With DFT-r2SCAN, we obtain for tetragonal La2YAlO in P4/mmm a unscreened plasma energy of free electrons of 3.74 eV, a lowest plasmon of 8.68 eV, a plasmonic quality −ε1/ε2 at 633 nm of 0.44, a sunlight absorbed by an opaque piece of 42 %, a daylight through a 10 nm film of 28 % and a width of hyperbolic range of 0.00 eV. Calculations on orthorhombic PdPtAuIn in Pmmm with DFT-r2SCAN yield a unscreened plasma energy of free electrons of 3.85 eV, a least unscreened plasma energy over polarisations of 3.28 eV, a plasmonic quality −ε1/ε2 at 633 nm of 0.36, a sunlight absorbed by an opaque piece of 37 %, a daylight through a 10 nm film of 21 % and a mean interband ε2 from 800 to 2500 nm of 44. With DFT-r2SCAN, we obtain for tetragonal IrCuZn2 in I4/mmm a unscreened plasma energy of free electrons of 6.54 eV, a least unscreened plasma energy over polarisations of 5.57 eV, a lowest plasmon of 15.95 eV, a plasmonic quality −ε1/ε2 at 633 nm of 0.50, a sunlight absorbed by an opaque piece of 35 % and a daylight through a 10 nm film of 26 %. Calculations on tetragonal LaPtGeSi2 in I4mm with DFT-r2SCAN yield a unscreened plasma energy of free electrons of 4.39 eV, a least unscreened plasma energy over polarisations of 2.68 eV, a lowest plasmon of 15.96 eV, a sunlight absorbed by an opaque piece of 44 %, a daylight through a 10 nm film of 18 % and a width of hyperbolic range of 0.00 eV. Calculations on tetragonal Ca4MgAg5 in P4/mmm with DFT-r2SCAN yield a unscreened plasma energy of free electrons of 6.02 eV, a lowest plasmon of 10.11 eV, a plasmonic quality −ε1/ε2 at 633 nm of 1.4, a sunlight absorbed by an opaque piece of 25 %, a daylight through a 10 nm film of 44 % and a width of hyperbolic range of 0.00 eV. Calculations on tetragonal Mg2Pd6Ag in P42/mnm with DFT-r2SCAN yield a unscreened plasma energy of free electrons of 3.91 eV, a least unscreened plasma energy over polarisations of 2.87 eV, a plasmonic quality −ε1/ε2 at 633 nm of 0.42, a sunlight absorbed by an opaque piece of 36 %, a daylight through a 10 nm film of 28 % and a width of hyperbolic range of 0.00 eV. Calculations on hexagonal SmNiZn in P-62m with DFT-r2SCAN yield a unscreened plasma energy of free electrons of 3.74 eV, a least unscreened plasma energy over polarisations of 3.22 eV, a lowest plasmon of 13.32 eV, a plasmonic quality −ε1/ε2 at 633 nm of 0.16, a sunlight absorbed by an opaque piece of 36 % and a daylight through a 10 nm film of 22 %. With DFT-r2SCAN, we obtain for monoclinic Pd6AuSn2 in C2/m a unscreened plasma energy of free electrons of 6.04 eV, a least unscreened plasma energy over polarisations of 4.67 eV, a plasmonic quality −ε1/ε2 at 633 nm of 0.70, a sunlight absorbed by an opaque piece of 33 %, a daylight through a 10 nm film of 38 % and a width of hyperbolic range of 0.00 eV. Calculations on tetragonal Y5Ag2Bi in I4/mcm with DFT-r2SCAN yield a unscreened plasma energy of free electrons of 2.07 eV, a least unscreened plasma energy over polarisations of 1.88 eV, a lowest plasmon of 12.80 eV, a plasmonic quality −ε1/ε2 at 633 nm of 0.31, a sunlight absorbed by an opaque piece of 46 % and a daylight through a 10 nm film of 42 %. With DFT-r2SCAN, we obtain for Sr2NiAl4Ge2 in I4/mmm a unscreened plasma energy of free electrons of 1.89 eV, a least unscreened plasma energy over polarisations of 1.09 eV, a lowest plasmon of 14.31 eV, a sunlight absorbed by an opaque piece of 53 %, a daylight through a 10 nm film of 21 % and a width of hyperbolic range of 0.00 eV. With DFT-r2SCAN, we obtain for tetragonal V3Au2 in I4/mmm a unscreened plasma energy of free electrons of 3.81 eV, a lowest plasmon of 12.77 eV, a sunlight absorbed by an opaque piece of 39 %, a daylight through a 10 nm film of 14 % and a mean interband ε2 from 800 to 2500 nm of 42. Calculations on monoclinic Sr2Pd2Al3 in C2/m with DFT-r2SCAN yield a unscreened plasma energy of free electrons of 4.06 eV, a least unscreened plasma energy over polarisations of 3.01 eV, a lowest plasmon of 12.36 eV, a plasmonic quality −ε1/ε2 at 633 nm of 0.49, a sunlight absorbed by an opaque piece of 42 % and a daylight through a 10 nm film of 41 %.